First-principles data

hexagonal TiNb2GeC2 in P6_3/mmc
functional: r2SCAN
magnetic moment: 0.0 μB per atom

cubic Ir2As in Fm-3m
functional: r2SCAN
theoretical density: 16.24 g/cm3
energy relative to the most stable decomposition products: 235 meV per atom
cohesive energy of the solid: 5.75 eV per atom
DOS at the Fermi level: 0.27 per eV per atom

trigonal Tl2(C3H6)(B12H12) in P3
functional: HSE06
calculated minimum direct band gap: 5.56 eV

B2 ScCd
functional: r²SCAN+rVV10
cell volume per atom: 22 Å^3/atom

tetragonal NaBrF4 in I4/mcm
functional: r2SCAN
Fröhlich electron–LO-phonon coupling constant α for the conduction band: 5.22
binding energy of the large electron polaron: 252.6 meV
Fröhlich polaron coupling constant α_h of valence-band holes: 16.06
average LO phonon energy: 45 meV
ε_∞ (polaron model input): 2.45
static dielectric constant used in the polaron calculation: 7.7

rhombohedral Sr3SnI8 in R-3m
functional: r²SCAN+rVV10
calculated VBM–CBM gap: 2.0 eV

CsHgBrCl2 in P3221
functional: r²SCAN+rVV10
largest principal effective mass of holes: 1.87 m₀
energy separation between the highest and second-highest valence bands at the VBM k-point: 0.42 eV
minimum energy separation to the next conduction band for states near the CBM: 1.40 eV
closest approach in energy of the top valence band to the next lower band around the VBM: 0.24 eV
largest effective mass of either carrier type along any direction: 1.87 m₀
larger of the electron and hole density-of-states effective masses: 2.71 m₀

orthorhombic PbBrCl in Pnma
functional: r²SCAN+rVV10
theoretical density: 6.58 g/cm3
energy relative to the most stable decomposition products: -18 meV per atom
cohesive energy of the solid: 3.24 eV per atom